Computed values

Compound & Symmetry & System & measured & Theory & Result \\
\hline
Nb5ZrC6 & #123 & - & - & rMS-RPBEl & density of states within about 0.4 eV of the Fermi level 0.341 states/eV per atom \\
RuNb & #65 & - & - & PBEsol & density of states within about 0.4 eV of the Fermi level 0.959 states/eV per atom; highest zone-centre vibration of the computed cell 240.1 cm⁻¹ \\
Sn2Au4Sr3Ba & #5 & - & - & rev-vdW-DF2 & density of states within about 0.4 eV of the Fermi level 0.377 states/eV per atom \\
FeGe & Pm-3m & - & - & PBEsol & density of states within about 0.4 eV of the Fermi level 0.565 states/eV per atom; highest zone-centre vibration of the computed cell 299.3 cm⁻¹ \\
PbLa3O2 & #69 & - & - & revTPSS & density of states within about 0.4 eV of the Fermi level 0.448 states/eV per atom \\
magnetite (Fe3O4) & Fd-3m & +3% uniaxial strain along [001] & unstrained Fe3O4 (Fd-3m): ordered moment 3.82 μB (for Fe, A site, polarized neutron diffraction) & PBEsol+SOC & density of states within about 0.4 eV of the Fermi level 1.072 states/eV per atom; largest spin moment on one atom 3.770 μB; largest orbital moment on one atom, in size 0.062 μB \\
W2VN3 & #190 & - & - & LDA & density of states within about 0.4 eV of the Fermi level 0.494 states/eV per atom \\
TaNb2Au6Pb3 & Cmmm & on the lattice of TaNb2Au6Ga3 & - & HSE06 & density of states within about 0.4 eV of the Fermi level 0.385 states/eV per atom \\
Zn3Co6Si2Ge & #65 & - & - & HISS & density of states within about 0.4 eV of the Fermi level 0.323 states/eV per atom; energy of mixing from Co2ZnSi and Co2ZnGe in the P4/mmm structure 8.611 meV/atom \\
Hf3Zr3As3P2N & Cm & - & - & PBEsol & density of states within about 0.4 eV of the Fermi level 0.181 states/eV per atom; shear modulus (Hill average) 93.69 GPa; Young's modulus (Hill average) 232.9 GPa; highest zone-centre vibration of the computed cell 429.9 cm⁻¹; energy of mixing from HfZrAsP and HfZrAsN in the R3m structure 42.24 meV/atom; Poisson's ratio (Hill average) 0.243 \\
Hf2SSe3 & #2 & fixed Ti2SSe3 cell & - & rVV10 & density of states within about 0.4 eV of the Fermi level 0.153 states/eV per atom \\
RhCoNb10 & #12 & biaxially strained by +3% in the (100) plane, cell otherwise fixed & - & r²SCAN & density of states within about 0.4 eV of the Fermi level 0.989 states/eV per atom; energy relative to the unstrained cell 37.59 meV/atom; mean in-plane stress, positive in tension 11.11 GPa \\
Ir2CoScB2 & #66 & (010) biaxial strain, ε = -2% & - & PBEsol & density of states within about 0.4 eV of the Fermi level 0.456 states/eV per atom; energy relative to the unstrained cell 14.90 meV/atom; mean in-plane stress, positive in tension -10.16 GPa \\
ZrTi2Pd3Zn6 & Imm2 & - & - & AM05 & density of states within about 0.4 eV of the Fermi level 0.475 states/eV per atom \\
Ba3SrGa4Si4 & P-6m2 & - & - & LDA & density of states within about 0.4 eV of the Fermi level 0.457 states/eV per atom \\
NiIrWMo & #69 & - & - & optPBE-vdW & density of states within about 0.4 eV of the Fermi level 0.766 states/eV per atom; energy of mixing from Mo2IrNi and W2IrNi in the Pmmm structure -2.806 meV/atom \\